First-principles data

Compound  Case  Method  Remark  Result
decomposition of chemisorbed or physisorbed CH3CHCH to surface-bound CH3CCH and H on Al/Ir-terminated IrAl(110)  -  harmonic transition-state theory on RPBE//rev-vdW-DF2  -  log10(kf/s⁻¹) at 200 °C 8.4; log10(kf/s⁻¹) at 300 °C 9.2; log10(kf/s⁻¹) at 400 °C 9.8; log10 kb (s⁻¹ per site, unit coverages) at 300 °C 3.5
CH3C(O)CHCCH2 on the Si-terminated PtSi(011) surface (axes b < a < c)  -  rev-vdW-DF2  this method missed its lab check  Ead (negative = bound) -3.31 eV; E_f [CH4(g)/H2O(g)/H2(g) reference] 3.97 eV
H_i near the a-HfO2/a-In3GaZn2O8 interface  3.0 Å from interface 1 in a-In3GaZn2O8, bonded to 1 O for q = +1 and to 1 Ga + 1 In for q = -1  TASK  one site in one model; the same calculation in HSE06 missed its lab check  U_eff (q = 0) -4.10 eV
unimolecular decomposition of POBr3(g) to POBr2(g) and Br(g)  -  CCSD(T)//ωB97X-D3(BJ)  not checked against measurements  0 K bond dissociation energy 2.79 eV
amorphous Ga2O3  Ga atom (bonded to 4 O; 3.50 Å from the defect) at an O vacancy holding one H (charge -1; as H on metal; the missing O was bonded to 3 Ga; nearest metals Ga at 1.6 Å, Ga at 1.9 Å, Ga at 2.4 Å, Ga at 3.2 Å and Ga at 3.5 Å)  DFT (r2SCAN)  such values missed their lab check; a learned potential made the glass; metals trap two of the electrons, and in HSE06 such forms are almost never as stable as charge +1; the sign means little, as η is near 1  ⁷¹Ga quadrupolar coupling constant C_Q 11.9 MHz; asymmetry parameter η of the electric field gradient tensor 0.96
F_O in amorphous In-Ga-Zn-O (In:Ga:Zn = 5:1:3)  on a fourfold-coordinated O site with Zn (1.91, 1.98 Å) and In (2.16, 2.23 Å) neighbors in the defect-free host  DD-PBE0  a learned potential made the glass; not checked against measurements; one site in one model  reaction energy ΔE for V_O (charge 0) + ½F2 → filled site (charge +1) with EF at the conduction band minimum (negative if favourable) -4.12 eV; reaction energy ΔE for V_O (charge +2) + ½F2 → filled site (charge +1) with EF at the conduction band minimum (negative if favourable) -4.10 eV
the gas-phase reaction Fe(CO)4(NH3) → Fe(CO)4 + NH3  -  a collision-limit estimate on CCSD(T)//PBE0-D3(BJ)  not checked against measurements; a ground state's spin is unsure; the program warned about an electronic state; a large T1 diagnostic  log₁₀ of the upper-bound high-pressure-limit rate coefficient in s⁻¹ at 200 °C 4.6; log₁₀ of the upper-bound high-pressure-limit rate coefficient in s⁻¹ at 300 °C 7.1; log₁₀ of the upper-bound high-pressure-limit rate coefficient in s⁻¹ at 400 °C 8.8
an adlayer of NH2 on N-terminated ε-TaN(10-11)  1.12 nm² cell  optB88-vdW//rev-vdW-DF2  not checked against measurements; the surface itself rearranges  average formation energy per adsorbate with respect to NH3 and H2 gases, 11.6 adsorbates/nm² -0.86 eV
decomposition of chemisorbed or physisorbed SiH3 to surface-bound SiH2 and H on Co/Si-terminated CoSi2(110)  -  r2SCAN+rVV10//rev-vdW-DF2  the same calculation in rev-vdW-DF2 missed its lab check  activation energy from the adsorbed reactant 0.16 eV
(111) SrF2 surface  reaction Sr(acac)* + F* + Hacac(g) → Sr(acac)2* + HF(g) at a top Sr atom (originally bonded to 7 F), cell area 1.29 nm²  rev-vdW-DF2//r2SCAN+rVV10  not checked against measurements; crowded by its periodic images  ΔE of ligand uptake 0.38 eV
the aqueous cleavage of the In-O bond of In(OH)2(H2O)-OIn(OH)2(H2O) (a cluster model of In2O3) by HO2⁻ (keeping its O-O bond)  3 further explicit waters, etchant at 1 mol/L, a path on which the metal first binds the new group  PBE0-D3(BJ)/SMD//B3LYP-D4  this method missed its lab check; the change with temperature is unreliable; the metal has fewer neighbors than in many solids, so may react far more easily than its film; the metal may hold too few waters; ωB97M-V's barriers on metals are below measured ones; forms with a further bridge, which can be much lower, were left out  log10 of the reaction rate per bond in 1/s from the Eyring equation at 80 °C with 1 M etchant 7.1
pristine C54-TiSi2(001)  reaction MoO2Cl2 → MoO2Cl* + Cl* at a full inhibitor layer of butanal (bound by butanal → C4H7O* + H*; 3.8 per nm²), less one molecule per cell,, surface cell area 1.57 nm², p = 10 Pa  transition-state theory on optB88-vdW//r2SCAN+rVV10  not checked against measurements; an unconfirmed saddle; other bonds change too; the inhibitors move aside, over an unknown barrier; the slab has a lower form; with estimated vibrations  log10 of the rate constant of the reverse reaction in s⁻¹ at 400 °C 2.5
amorphous Si2N2O network  one Kr atom  rev-vdW-DF2 on r2SCAN+rVV10 geometries  not checked against measurements; a learned potential made the glass; in some cells counted from a lower form of the glass  E_sol (most stable site, vs. free gas, < 0 if bound, median of 5 cells) 0.67 eV
monolayer h-BN  reaction HfCl4 → HfCl3* + Cl* (dissociative adsorption), 1.35 nm² cell  r2SCAN+rVV10  not checked against measurements  initial-state adsorption energy ΔE_ads (negative if energetically favourable) -0.41 eV; reaction energy relative to the separated reactants 2.13 eV
amorphous In-Ga-Zn oxide (In:Ga:Zn = 1:2:1)  O atom (bonded to 1 In, 1 Ga and 1 Zn; 2.27 Å from the defect) at an O vacancy holding one H (charge -1; as H on metal; the missing O was bonded to 2 In and 1 Ga; nearest metals Ga at 1.6 Å, In at 1.9 Å, In at 2.3 Å, In at 3.2 Å and Zn at 3.3 Å)  DFT (r2SCAN)  such values missed their lab check; a learned potential made the glass; metals trap two of the electrons, and in HSE06 such forms are almost never as stable as charge +1  ¹⁷O QCC (C_Q) 5.32 MHz; asymmetry parameter η of the electric field gradient tensor 0.67
low-density amorphous structure of InGaZnO4 at 5.53 grams per cubic centimetre  O atom (of a hydroxyl; neighbours In at 2.06 Å (which has 5 O), In at 2.10 Å (6 O); H at 0.988 Å; 0.99 Å from the defect) at interstitial H (charge +1; as a hydroxyl; nearest metals In at 2.6 Å, In at 2.6 Å, Ga at 2.8 Å, Zn at 3.1 Å and In at 3.1 Å)  DFT (r2SCAN)  not checked against measurements; a learned potential made the glass; includes a lasting rearrangement of the glass; without the cell's charged background, about 0.2 eV higher per unit of positive charge; with the core hole its sign may differ  O 1s XPS binding energy shift (initial-state approximation) referenced to the mean of all O sites in the defect-free film 0.58 eV; initial-state oxygen 1s core-electron binding energy minus that of the same atom without the defect 0.26 eV